Task: estimate the HSE06 result for Ni on Ti's site in rutile TiO2 in P42/mnm (charge +1, spin 1/2, about C1 symmetry, nucleus: Ti with 6 O at 1.82 to 2.24 Å, 2.24 Å from the atom with the most spin) (remark: hardly checked against measurements for such a metal; this charge is never the stable one; the ground state is unsure).
Answer: isotropic ⁴⁷Ti hyperfine coupling a 2.03 MHz and axial ⁴⁷Ti hyperfine coupling b (A∥ = a + 2b) -0.08 MHz

Task: estimate the PBEsol on HSE06 geometries result for the aluminum-titanium pair (Al$_{\mathrm{Hf}}$–Ti$_{\mathrm{Hf}}$) in monoclinic HfO$_{2}$ in #14 (charge 0, spin 1/2, about C1 symmetry, nucleus: Ti with 7 O at 1.89 to 2.31 Å, part of the defect, 2.24 Å from the atom with the most spin) (remark: transition-metal guests' couplings missed their lab check; a lower, rearranged state exists).
Answer: isotropic ⁴⁷Ti hyperfine coupling a 2.03 MHz and axial ⁴⁷Ti hyperfine coupling b (A∥ = a + 2b) -0.11 MHz

Q: What does HSE06 give for titanium-site rhodium (Rh$_{\mathrm{Ti}}$) in tetragonal SrTiO$_{3}$ in #140 (charge +1, spin 1, about C1 symmetry, nucleus: Ti with 6 O at 1.85 to 2.14 Å, 3.99 Å from the atom with the most spin, mean of 2 alike) (remark: hardly checked against measurements for such a metal; some of the distortion may be the host's own)?
A: The isotropic ⁴⁷Ti hyperfine coupling a is 0.55 MHz and the axial ⁴⁷Ti hyperfine coupling b (A∥ = a + 2b) is -0.02 MHz.